{"compound": "Ca₇Na", "space_group": "Fm3̄m", "method": "r²SCAN", "net magnetic moment [μB/atom]": 0.0}
{"compound": "SbPO₂F₄", "space_group": "C2", "method": "r²SCAN+D4", "calculated least direct gap [eV]": 5.67}
{"compound": "VF4", "space_group": "I4/mmm", "method": "r²SCAN+U+rVV10", "largest atomic moment [μB]": 0.76, "magnetisation [T]": 0.00, "lead of parallel spins over the best other order [meV per magnetic atom]": -31}
{"compound": "magnesium indium telluride", "space_group": "I4̄", "method": "DD-RSH-CAM with spin-orbit coupling", "calculated band gap [eV]": 2.0}
{"compound": "RbSbO3", "space_group": "Cmmm", "method": "r²SCAN+rVV10", "volume [Å³/atom]": 14}
{"compound": "half-Heusler NiMnAs", "method": "PBE", "net magnetic moment [μB/atom]": 1.3}
{"compound": "TaMg₂LuO₆", "space_group": "Cm", "method": "HSE06", "calculated band gap [eV]": 3.9}
{"compound": "Zn₂CuCa₂Sb₃", "space_group": "P6₃mc", "method": "HSE06", "formation energy [eV/atom]": -0.6}
{"compound": "PbSnO2", "space_group": "Pmma", "method": "r²SCAN+rVV10", "volume [Å³/atom]": 19}
{"compound": "GaNiHf", "space_group": "P6̄2m", "method": "PBE", "formation energy [eV/atom]": -0.6}
{"compound": "SnI₃", "space_group": "R3̄", "method": "r²SCAN+rVV10", "volume [Å³/atom]": 40}
{"compound": "HgHf₄F₂", "space_group": "P3̄m1", "method": "r²SCAN+rVV10", "density [g/cm³]": 12.36, "energy above competing phases [meV/atom]": 113, "cohesive energy [eV/atom]": 5.62, "states at Fermi level [per eV per atom]": 0.25}
{"compound": "Hg₂As₃Cl", "space_group": "C2/c", "method": "HSE06", "calculated band gap [eV]": 1.5}
{"compound": "Fe₃CoBaO₇", "space_group": "P1", "method": "r²SCAN+U", "density [g/cm³]": 4.99}
{"compound": "LuScFeNi6", "space_group": "R-3m", "method": "r²SCAN", "largest atomic moment [μB]": 2.93, "magnetisation [T]": 0.43, "size of the spin polarisation at Fermi level [%]": 60, "lead of parallel spins over the best other order [meV per magnetic atom]": 13}
{"compound": "Ca₂SrBr₆", "space_group": "P3̄1m", "method": "optB88-vdW", "volume [Å³/atom]": 34}
{"compound": "actinium oxybromide", "space_group": "P4/nmm", "method": "vdW-DF3-opt2", "net magnetic moment [μB/atom]": 0.0}
{"compound": "HoCsF₄", "space_group": "P4/mmm", "method": "r²SCAN+rVV10", "volume [Å³/atom]": 21}
{"compound": "cesium tetrafluoroaluminate", "space_group": "P4/mmm", "method": "r²SCAN", "formation energy [eV/atom]": -3.7}
{"compound": "Ca₂Mn(AsO₄)₂·2H₂O", "space_group": "P2₁/c", "method": "r²SCAN+U+rVV10", "largest atomic moment [μB]": 4.25, "magnetisation [T]": 0.00, "lead of parallel spins over the best other order [meV per magnetic atom]": -2}
{"compound": "WBO₄", "space_group": "I4₁/amd", "method": "r²SCAN", "largest atomic moment [μB]": 0.43, "magnetisation [T]": 0.00, "lead of parallel spins over the best other order [meV per magnetic atom]": -82}
{"compound": "PdIr₃Fe₃Mn", "space_group": "C2/m", "method": "r²SCAN", "largest atomic moment [μB]": 3.83, "magnetisation [T]": 0.00, "size of the spin polarisation at Fermi level [%]": 0.0, "lead of parallel spins over the best other order [meV per magnetic atom]": -54.4}
{"compound": "LiPb2TaO5", "space_group": "P4mm", "method": "vdW-DF-cx", "net magnetic moment [μB/atom]": 0.0}
{"compound": "Gd₂RbF₇", "space_group": "Cmmm", "method": "PBE", "net magnetic moment [μB/atom]": 0.0}
{"compound": "H₆O₁₃CaS₃", "space_group": "R3c", "method": "r²SCAN+rVV10", "volume [Å³/atom]": 11}
{"compound": "Ti3O4", "space_group": "P21/m", "method": "PBE", "density [g/cm³]": 5.24, "energy above competing phases [meV/atom]": 22, "cohesive energy [eV/atom]": 6.82, "states at Fermi level [per eV per atom]": 0.18}
{"compound": "Ir₂Gd₂K₃O₈", "space_group": "P2", "method": "r²SCAN", "largest atomic moment [μB]": 6.82, "magnetisation [T]": 0.66, "size of the spin polarisation at Fermi level [%]": 100}
{"compound": "IrLiB", "space_group": "Fddd", "method": "PBE", "density [g/cm³]": 9.44, "cohesive energy [eV/atom]": 5.52, "states at Fermi level [per eV per atom]": 0.09}
{"compound": "LuB12", "space_group": "Fm-3m", "method": "PBE", "volume [Å³/atom]": 8}
{"compound": "Os₃Zr₅O", "space_group": "P6₃/mcm", "method": "r²SCAN", "formation energy [eV/atom]": -1.0}
{"compound": "MnNH₃S", "space_group": "P1̄", "method": "r²SCAN+rVV10", "largest atomic moment [μB]": 3.86, "magnetisation [T]": 0.00, "lead of parallel spins over the best other order [meV per magnetic atom]": -238.7}
{"compound": "quadruple perovskite Sn₄Cu₃SrO₁₂", "method": "r²SCAN", "formation energy [eV/atom]": -1.7}